Simulation summary

When YMo$_2$Si$_2$C (P4/mmm, No. 123) is calculated with PBEsol+SOC, the formation energy is -0.52 eV/atom.
When Mg$_3$BeO$_4$ (Cm, No. 8) is calculated with PBEsol (remark: doubtful: the cell and its end members may not have kept one structure), the energy of mixing from BeO and MgO in the P63mc structure is 105.2 meV/atom.
We ran r²SCAN on AuMg$_2$AlTe$_4$ (I$\bar{4}$2m, No. 121) (under an applied pressure of 1.5 GPa) and found that its volume is 30.9 Å³/atom.
We ran r²SCAN on Ta$_2$Ti$_3$C$_2$N$_3$ (P3m1, No. 156) and found that its density of states within about 0.2 eV of the Fermi level is 0.468 states/eV per atom, its spin polarisation near the Fermi level is 46.46 % and its largest spin moment on one atom is 0.548 μB.
When BaMg2As2 (Fddd) is calculated with r²SCAN0, the computed band gap is 2.28 eV.
When HfTiMoCu (P4mm, No. 99) is calculated with HSE06, the density of states within about 0.2 eV of the Fermi level is 0.667 states/eV per atom and the mean Fermi velocity is 4.431 10⁵ m/s.
We ran HSE06 on ErOF (P4/nmm, No. 129) and found that its largest spin moment on one atom is 2.970 μB.
When YLuF$_2$Cl$_4$ (C2, No. 5) is calculated with PET-MAD-S 1.6 (machine-learned potential), the transverse speed of sound in a polycrystal is 2.346 km/s and the elastic Debye temperature is 288.4 K.
We ran HSEsol on NbRuIrCo (Pmmm) and found that its volume is 13.3 Å³/atom.
When Sr$_2$AuZn (Amm2, No. 38) is calculated with vdW-DF2 (remark: doubtful: it relaxed to a cell whose proportions differ from the given one's by over 8%), the density of states within about 0.2 eV of the Fermi level is 0.629 states/eV per atom and the mean Fermi velocity is 4.256 10⁵ m/s.
When LiSi$_2$P$_3$ (Imm2, No. 44) is calculated with SCAN+rVV10, the formation energy is -0.37 eV/atom.
When CuCd$_2$AlS$_4$ (I$\bar{4}$, No. 82) is calculated with PBEsol (remark: doubtful), the mean electronic relative permittivity is 6.905 and the long-wavelength refractive index (mean over directions) is 2.628.
We ran PBEsol on BaZnCu (P-6m2) and found that its volume is 25.0 Å³/atom.
We ran rVV10 on In$_2$Ga$_2$Se$_3$Te (Cm, No. 8) (-1% (100) biaxial strain) and found that its lowest optical phonon at the zone centre (negative if imaginary) is 40.80 cm⁻¹.
When Cd2Hg2Se2STe (Pm) is calculated with Stillinger-Weber (force field), the transverse speed of sound in a polycrystal is 1.855 km/s and the elastic Debye temperature is 202.1 K.
When CuAsTe (Pnma, No. 62) is calculated with r²SCAN+rVV10, the volume is 24.3 Å³/atom.